Computed values

Formula & Symmetry & System & Theory & Remark & Result \\
\hline
Mg2TaN3 & C2/m & S on N's site, site 8j at 0.25 0.17 0.27 & HSE & - & transition level above valence band (+1/0) 2.13 eV; transition level below conduction band (+1/0) 0.00 eV \\
cubic Sc$_{4}$C$_{3}$ & I$\bar{4}$3d, No. 220 & Sc monovacancy & r²SCAN with HSE06 band edges & - & transition level above valence band (+3/-3) 0.19 eV; transition level below conduction band (+3/-3) 0.82 eV \\
tetragonal BaMgAsF & P4/nmm, No. 129 & As monovacancy & HSE & further charges may be stable & transition level above valence band (+3/+2) 0.02 eV; transition level below conduction band (+3/+2) 2.18 eV; transition level above valence band (+2/+1) 0.52 eV; transition level below conduction band (+2/+1) 1.68 eV; transition level above valence band (+1/0) 1.97 eV; transition level below conduction band (+1/0) 0.23 eV \\
Dy2ZnS4 & Pnma & S on Zn's site & r²SCAN with HSE06 band edges & 4f levels left out & transition level above valence band (-1/-2) 1.37 eV; transition level below conduction band (-1/-2) 1.95 eV \\
Ga2TeSe4 & I4/m & Cl on Se's site & r²SCAN+rVV10 with HSE06 band edges & further charges may be stable & transition level above valence band (+1/-1) 1.39 eV; transition level below conduction band (+1/-1) 0.81 eV \\
α-Al$_{2}$O$_{3}$ & R$\bar{3}$c, No. 167 & S replacing O & HSE & further charges may be stable & transition level above valence band (+4/+2) 1.21 eV; transition level below conduction band (+4/+2) 6.88 eV; transition level above valence band (+2/0) 1.82 eV; transition level below conduction band (+2/0) 6.27 eV \\
mazorite (Ba$_{3}$(PO$_{4}$)$_{2}$) & - & O self-interstitial & r²SCAN with HSE06 band edges & - & transition level above valence band (+2/+1) 0.32 eV; transition level below conduction band (+2/+1) 6.68 eV; transition level above valence band (+1/0) 1.11 eV; transition level below conduction band (+1/0) 5.89 eV; transition level above valence band (0/-1) 3.24 eV; transition level below conduction band (0/-1) 3.76 eV \\
monoclinic BaIn$_{2}$O$_{4}$ & P2$_{1}$/m, No. 11 & Sn replacing In, 2e (0.84, 0.25, 0.89) & DD-RSH-CAM & - & transition level above valence band (+1/0) 4.99 eV; transition level below conduction band (+1/0) 0.03 eV \\
cubic Y$_{2}$O$_{3}$ & - & Zn replacing Y, 24d site (0.28, 0, 0.25) & r²SCAN with HSE06 band edges & - & transition level above valence band (0/-1) 1.43 eV; transition level below conduction band (0/-1) 4.22 eV \\
wurtzite ZnO & P63mc & F on O's site next to interstitial H & r²SCAN & F_O–H_i(+2) is lower with its parts further apart & transition level above valence band (+2/0) 1.39 eV \\
monoclinic GaAl$_{2}$P$_{3}$ & Cc, No. 9 & H interstitial & HSE & - & transition level above valence band (+1/-1) 1.28 eV; transition level below conduction band (+1/-1) 1.01 eV \\
rhombohedral Te & R$\bar{3}$, No. 148 & substitutional F atom & HSE & - & transition level above valence band (+1/-1) 0.18 eV; transition level below conduction band (+1/-1) 0.71 eV \\
rhombohedral TlDySe$_{2}$ & R$\bar{3}$m, No. 166 & Dy self-interstitial & r²SCAN+rVV10 with HSE06 band edges & 4f levels left out & transition level above valence band (+3/+2) 0.51 eV; transition level below conduction band (+3/+2) 1.19 eV; transition level above valence band (+2/+1) 0.53 eV; transition level below conduction band (+2/+1) 1.17 eV; transition level above valence band (+1/0) 1.26 eV; transition level below conduction band (+1/0) 0.44 eV \\
tetragonal CdMoTeO$_{6}$ & P$\bar{4}$2$_{1}$m, No. 113 & antisite Cd on the Te sublattice & HSE & - & transition level above valence band (+2/+1) 0.49 eV; transition level below conduction band (+2/+1) 3.83 eV; transition level above valence band (+1/0) 1.61 eV; transition level below conduction band (+1/0) 2.71 eV; transition level above valence band (0/-2) 1.83 eV; transition level below conduction band (0/-2) 2.49 eV \\
tetragonal Li$_{5}$La$_{5}$Si$_{4}$N$_{12}$ & P$\bar{4}$b2, No. 117 & antisite Li on the La sublattice, Wyckoff 2d, x = 0, y = 0.5, z = 0.5 & HSE & - & transition level above valence band (+2/+1) 0.50 eV; transition level below conduction band (+2/+1) 3.04 eV; transition level above valence band (+1/-1) 0.72 eV; transition level below conduction band (+1/-1) 2.82 eV; transition level above valence band (-1/-2) 0.89 eV; transition level below conduction band (-1/-2) 2.65 eV \\
rhombohedral KBiS$_{2}$ & R$\bar{3}$m, No. 166 & S self-interstitial & DD-RSH-CAM & further charges may be stable & transition level above valence band (+4/+2) 0.62 eV; transition level below conduction band (+4/+2) 1.74 eV; transition level above valence band (+2/0) 1.04 eV; transition level below conduction band (+2/0) 1.31 eV \\